## non-crystalline SiOCN with 11 atom % H (represented by Si40O40N18C10H14), reaction Si-O + HBr → Si-Br + H-O of one molecule with one Si-O bond, single 1.63 Å bond picked for low TS energy, attacked Si 4-fold coordinated by O, leaving O 2-fold coordinated by Si, bond angle at that O 144°
r²SCAN+rVV10 results
remark: not checked against measurements; the glass is a bond-switching model
initial-state energy (molecule next to the bond) referenced to the free gas and the bare glass: -0.60 eV

## amorphous As2Se3, reaction As-Se + HCl → As-Cl + H-Se of one molecule with one As-Se bond, at one 2.43 Å bond picked for a low transition state and for a low product, with the attacked As bonded to 3 Se, and the leaving Se to 2 As at an angle of 88° to the bond
rev-vdW-DF2 on r²SCAN+rVV10 geometries results
remark: not checked against measurements; a learned potential made the glass
initial-state energy (molecule next to the bond) referenced to the free gas and the bare glass: -0.13 eV